hydroxylated α-Al₂O₃(0001) (15.3 bridging OH per nm²) with adsorbed HfCl₄, coverage 0.73 × 10¹⁴ cm⁻², molecular state
functional: r²SCAN+rVV10
remark: not checked against measurements
E_ads (negative for stable adsorption): -2.66 eV

a (001) superlattice of rock-salt SrO and BaO, 1 and 1 cation planes in turn, stress-free, space group P4mm, pseudocubic axes a ≤ b, single domain at 0 K and fixed strain
functional: DFT (LDA)
remark: not checked against measurements; functionals disagree on whether it's polar; the cell is polar, so this may be a frozen ferroelectric's response
out-of-plane dielectric constant between fields of ±1 MV/cm: 19.9
polarization induced by 1 MV/cm (normal to the layers, in the stiffer sense): 1.59 μC/cm²
energy density stored at 1 MV/cm (normal to the layers, in the stiffer sense): 0.78 J/cm³
polarization induced by 1 MV/cm (normal to the layers, in the softer sense): 1.75 μC/cm²
energy density stored at 1 MV/cm (normal to the layers, in the softer sense): 0.89 J/cm³

Si₂H₆/Si₀.₅Ge₀.₅(100) adsorption system, clean p(2×2) substrate with buckled dimers, coverage 0.82 × 10¹⁴ cm⁻², molecular state
functional: RPBE-D3//r²SCAN+rVV10
remark: the same calculation in r2SCAN+rVV10 missed its lab check; one random arrangement of the alloy; at best metastable, as a reacted form is lower in r2SCAN+rVV10
E_ads (negative for stable adsorption): -0.42 eV

stage-1 LiC₆
functional: r²SCAN + Boltzmann transport
remark: this method missed its lab check
electrical resistivity due to phonon scattering at 673 K, current along a: 12.4 micro-ohm cm
ρc(673 K), phonon-limited: 84.5 micro-ohm cm
phonon-limited electrical resistivity at 673 K, averaged over directions: 17.3 micro-ohm cm

Pca2₁ Hf₀.₅Zr₀.₅O₂ with 6.25% B on cation sites, compensated by vacancies on 1.56% of O sites, fully relaxed, single Hf₁₅Zr₁₅B₂O₆₃ SQS
functional: DFT-r2SCAN
remark: not checked against measurements
tr(ε∞)/3: 4.70

O vacancy with added F near the amorphous SiO₂/amorphous InGaZnO₄ interface, at a depth of 1.6 Å in amorphous SiO₂ from interface 1
functional: DFT-HSE06
remark: one site in one model; a nearby site is lower; a lower state of another sort isn't counted; includes a wider rearrangement of the stack; not checked against measurements
binding energy Eb referenced to an isolated F atom, positive for a bound state, with the defect charge unchanged at +1: 8.02 eV

hafnium zirconate (HfZrO₄) [Pc], defect pair of a Ga atom occupying a Hf lattice site and a vacant O site (Ga_Hf–Vac_O), polar orthorhombic phase, Hf and Zr in alternate (001) planes, charge -1, on the O site with 2 Hf at 2.04 to 2.14 Å and 1 Zr at 2.17 Å, atom: Ga with 3 O at 2.00 to 2.28 Å, part of the defect
functional: r²SCAN ΔSCF
remark: such values missed their lab check, which had only other elements
Ga 2p BE shift referenced to the gallium-on-hafnium defect with charge -1: -0.53 eV
initial-state contribution to the Ga 2p core-level shift relative to substitutional Ga on the Hf site in charge state -1: -0.14 eV
core-hole screening contribution to the Ga 2p binding-energy shift with respect to substitutional Ga_Hf with charge -1: -0.39 eV

amorphous In-Ga-Zn oxide (In:Ga:Zn = 2:1:2), In atom (bonded to 5 O and 1 H; to 6 O without the defect; 2.22 Å from the defect) at an O vacancy holding one H (charge -1; as H on metal; the missing O was bonded to 1 In, 1 Ga and 1 Zn; nearest metals Ga at 1.9 Å, Zn at 1.9 Å, In at 2.2 Å, In at 3.5 Å and Ga at 3.5 Å)
functional: DFT-r2SCAN
remark: not checked against measurements; a learned potential made the glass; it may ionize in a larger cell; metals trap two of the electrons, and in HSE06 such forms are almost never as stable as charge +1; without the cell's charged background, about 0.2 eV higher per unit of positive charge; with the core hole its sign may differ
initial-state In 1s binding energy relative to the average for indium in the defect-free film: -0.01 eV
initial-state chemical shift of the In 1s XPS binding energy from the same atom's defect-free value: 0.49 eV

CuAl [C2/m], interstitial Cl, cell with β = 125°
functional: DFT-PBEsol
remark: not checked against measurements; a host atom left its site as it relaxed
ΔEf relative to the most stable Cl site (Cu-rich limit set by E_f = 0 for a native defect): 0.67 eV
ΔEf relative to the most stable Cl site (Al-rich limit set by E_f = 0 for a native defect): 0.96 eV
ΔEf relative to the most stable Cl site (midpoint chemical potentials): 0.73 eV

o-hafnium dioxide [Pca2₁], defect pair of a N atom occupying an O lattice site and a Sr atom occupying a Hf lattice site (N_O–Sr_Hf), charge 0, at a 3-fold site of O, C1 symmetry, local vibrational mode: the only one, mainly a stretch of O-N
functional: RPBE at r²SCAN's lattice
remark: its lab check passed, but had no case like this
harmonic vibrational wavenumber: 980 cm⁻¹

ferroelectric lithium metatantalate, P atom occupying an O lattice site (P_O)
functional: DFT-r2SCAN
Bader charge on P for defect charge state q = +7: 3.90 e
Bader charge on P for defect charge state q = +5: 2.20 e
Bader charge on P for defect charge state q = +3: 1.29 e
Bader charge on P for defect charge state q = -1: -1.22 e

gas-phase dissociation GeH3(SMe) → GeH3 + SMe
functional: r²SCAN-D4//ωB97X-D3(BJ)
remark: not checked against measurements
bond dissociation energy (BDE) at 0 K: 3.01 eV

reaction Al(C2H5)2(Cp)* → Al(C2H5)(Cp)* + C2H5* on Al-terminated RuAl(100)
functional: rev-vdW-DF2
remark: this method puts whole depositions too far uphill
energy change of the surface reaction, each species adsorbed on its own: 0.08 eV

Pca2_1 Hf₀.₅Zr₀.₅O₂:Si with 6.25% Si on the cation sublattice and 3.12% uncompensated O vacancies on the O sublattice, fully relaxed (zero stress), one Hf₁₅Zr₁₅Si₂O₆₂ SQS realization, single ferroelectric domain, Voigt axes 1 ∥ long lattice vector and 3 ∥ P counted from fluorite
functional: DFT-HSE06
remark: not checked against measurements; the polar phase is strongly distorted; uncertain, as one strain is very soft; functionals disagree widely
d33 piezoelectric coefficient: -17.1 pm/V

pentamolybdenum trisilicide (Mo₅Si₃) [I4/mcm], vacant Mo site (Vac_Mo), on the 16-fold Wyckoff site (m..)
functional: RPBE + dilute-defect thermodynamics
remark: the same calculation in r2SCAN missed its lab check on diffusion in compounds
effective formation energy at 300 °C in the stoichiometric crystal: 1.76 eV
E_f^eff (300 °C, 0.2 at.% excess Mo): 2.14 eV
E_f^eff (300 °C, 0.2 at.% excess Si): 1.16 eV

amorphous InGaZnO4 (cooled at 3 K/ps), In atom (neighbours O at 2.07, 2.09, 2.12 and 2.26 Å; nearest metal Ga at 2.81 Å; 2.02 Å from the defect) at an O vacancy holding one H (charge 0; as H on metal; the missing O was bonded to 2 In, 1 Ga and 1 Zn; nearest metals Zn at 1.9 Å, Ga at 1.9 Å, In at 2.0 Å, In at 2.4 Å and Zn at 3.2 Å)
functional: LAK on r²SCAN geometries
remark: a learned potential made the glass; it may ionize in a larger cell; this form is never the stable one in HSE06
s-orbital spin population in the atom's PAW sphere: 0.049 electrons
p-electron spin moment of the atom within its PAW sphere: 0.058 electrons
d-orbital spin population in the atom's PAW sphere: 0.013 electrons

Ag on Ta's site in amorphous TaC, mean over sites
functional: RPBE on r²SCAN geometries
remark: not checked against measurements; a learned potential made the glass; some hops differ from the host atom's; other atoms move most in some hops; some hops don't start from their lowest state; only 2 sites gave a value; sites were chosen for an easy hop of the host's atom
relative activation energy for vacancy hopping vs Ta (barrier difference less binding): -1.18 eV

tetragonal barium titanium oxide, Ni interstitial (Niᵢ)
functional: DFT-HSE06
remark: the perfect host is probably unstable at 0 K
distance between Ni and its nearest neighbor O in the +3 charge state: 1.77 Å
distance between Ni and its nearest neighbor O in the +2 charge state: 1.86 Å
distance between Ni and its nearest neighbor O in the +1 charge state: 2.01 Å

encounter complex of Ni(PF₃)₃ and SiH₂Cl₂ en route to the oxidative-addition product NiH(SiHCl₂)(PF₃)₃ in the gas phase, calculated as a singlet
functional: PW6B95-D3(BJ)//ωB97X-D3(BJ) (ωB97X-V for some structures)
remark: not checked against measurements
relative enthalpy at 298 K (vs. separated reactants): -42.3 kJ/mol

reaction Ti(C6H6)2* → Ti(cyclo[CCHCHCHCHCH])(C6H6)* + H* on Si-terminated C49-TiSi2(021) (axes a < c < b)
functional: rev-vdW-DF2
remark: this method puts whole depositions too far uphill
energy change of the surface reaction, each species adsorbed on its own: -1.40 eV

amorphous Ga-Zn oxide (Ga:Zn = 1:5), O atom (bonded to 4 Zn at 1.94 to 2.21 Å), defect-free, quenched sample 2
functional: r²SCAN with semicore states
remark: such values missed their lab check; a learned potential made the glass
¹⁷O quadrupolar coupling constant C_Q: 2.49 MHz

amorphous SiO2 with 4.1 OH per nm², AlCl3 adsorbed, 1.45 nm² cell
functional: transition-state theory on ωB97M-V//r²SCAN+rVV10
remark: not checked against measurements; one patch of a glass that a learned potential made; the reference surface relaxed to a lower form; the slab has a lower form
kB T² d ln k_des/dT for molecular desorption at 250 °C: 1.71 eV
log10 of the rate coefficient for molecular desorption in s⁻¹ at 150 °C: -3.3
log10 of the rate coefficient for molecular desorption in s⁻¹ at 250 °C: 0.7
log10 of the rate coefficient for molecular desorption in s⁻¹ at 350 °C: 3.3
log10 of the rate coefficient for molecular desorption in s⁻¹ at 450 °C: 5.2

tetragonal (P42/nmc) ZrO2 with Gd on 12.5% of the cation sites and Ta on 12.5% of the cation sites, stress-free, one quasi-random Zr24Gd4Ta4O64 cell
functional: DFT-PBEsol
remark: the same calculation in r2SCAN+rVV10 missed its lab check
ΔE vs. Pca2_1: -16.0 meV per formula unit

gas-phase dissociation SnMe3(NHMe) → SnMe2(NHMe) + CH3
functional: ωB97M-V//ωB97X-D3(BJ)
remark: not checked against measurements
bond dissociation energy (BDE) at 0 K: 2.86 eV